Computed values

Mo3ReS7Se (space group P3m1), -2% biaxial strain in the (0001) plane by PBE+D3(BJ) => volume 16.9 A^3/atom
La3Al3N2O6 (space group Cm) by DFT-PBEsol => volume 14.9 A^3/atom
MgO<sub>4</sub>Sc<sub>2</sub> (space group Fd-3m) by MACE-MPA-0 (machine-learned potential) => volume 12.2 A^3/atom
CaMgS<sub>2</sub> (space group Imma) by DFT-PBEsol => volume 19.9 A^3/atom